Calculated properties

## intermetallic LaInAl in P31m, neutral point defect Al_i, 27-atom cell, chemical potentials of the pure elements
HSE06 hybrid DFT results
remark: doubtful: it includes the strain energy of another functional's geometry
energy of formation: -0.76 eV

## In7As5Sb2 in Immm, neutral point defect Va_As (site 1 of 3), 28-atom cell, chemical potentials of the pure elements
DFT-LDA results
remark: doubtful: it includes the strain energy of another functional's geometry
energy of formation: 0.18 eV

## Sr3Cu2Fe2As4 (strontium copper iron arsenide) in P-3m1, neutral point defect Fe_Cu, 33-atom cell, chemical potentials of the pure elements
BEEF-vdW results
remark: doubtful: it includes the strain energy of another functional's geometry
energy of formation: 1.15 eV

## intermetallic Nb8Ir in Fmmm, neutral point defect Va_Ir, supercell of 36 atoms, under niobium-rich conditions
HSE06 hybrid DFT results
remark: doubtful: it includes the strain energy of another functional's geometry
energy of formation: 3.49 eV